Calculated properties

[r2SCAN+rVV10] clean Ta(110), butanethiol adsorbed, 1.23 nm² of surface per supercell: minimum interatomic distance between S of the adsorbed molecule and Ta of the substrate surface = 2.50 Å, Bader net charge of the adsorbate = -0.37 e